First-principles data

transition-state theory on rev-vdW-DF2//r2SCAN+rVV10 predicts that bis(cyclopentadienyl)ruthenium adsorbed on a full inhibitor layer of butylphosphonic acid (bound by BuPO3H2 + OH* → PC4H10O3* + H2O; 3.4 per nm²), less one molecule per cell, on amorphous SiO2 with 4.1×10¹⁴ OH/cm² (1.45 nm² cell, gas at 10 Pa) (remark: not checked against measurements; one patch of a glass that a learned potential made; the slab has a lower form; with estimated vibrations) has a log10 θ_mol,eq (fractional, non-reactive) at 250 °C of -4.9.